Computed values

- complex of one oxygen vacancy and 2 fluorine atoms near the a-SiO2/a-InGaZnO4 interface, 6.3 Å deep in a-InGaZnO4, measured from interface 2: DFT-r2SCAN (remark: one site in one model; shallow levels aren't counted; its depth differs with its charge) q for E_VBM ≤ E_F ≤ E_CBM in a-InGaZnO4 0.00 e
- Ge on Ga's site near the interface of amorphous Al2O3 on amorphous InGaZnO4, 0.2 Å into the amorphous InGaZnO4 from interface 2, at a site bonded to 5 O: DFT-r2SCAN (remark: one site in one model; shallow levels aren't counted) q for E_VBM ≤ E_F ≤ E_CBM in a-InGaZnO4 1 e
- Sn replacing Ga, plus added F, near the interface of an amorphous HfO2 layer on amorphous InGaZnO4, 2.9 Å deep in a-InGaZnO4, measured from interface 1: DFT-HSE06 (remark: one site in one model; shallow levels aren't counted; its depth differs with its charge) q for E_VBM ≤ E_F ≤ E_CBM in a-InGaZnO4 0.00 e